Calculated properties

We ran r²SCAN on r²SCAN+rVV10 geometries on aluminum substituted for hafnium and complexed with one oxygen vacancy at the head-to-tail 90° (011) domain boundary in orthorhombic HfO2 (space group Pca21) (a twin that exchanges b and c, by the operation (a,c,b), charge +1, defect at (0.5, 0, 0.5) and (0.25, -0.25, 0.75) of the non-polar parent's cell, 3-fold O site, one defect per 74 Å² of wall) (remark: not checked against measurements; the periodic cell distorts the wall's potential step; uncorrected for its images' field, which can attract the wall) and found that its absolute energy difference between the two domains is 0.930 eV.

When Mg in place of Hf at the 180° domain wall on (100) in polar orthorhombic (Pca21) HfO2 (with the tetragonal pattern kept and the polar layers in register, charge -2, defect at (0, 0, 0) of the non-polar parent's cell, one defect per 51 Å² of wall) is calculated with PBEsol on r²SCAN+rVV10 geometries (remark: not checked against measurements; uncorrected for its images' field, which can attract the wall), the absolute energy difference between the two domains is 0.005 eV.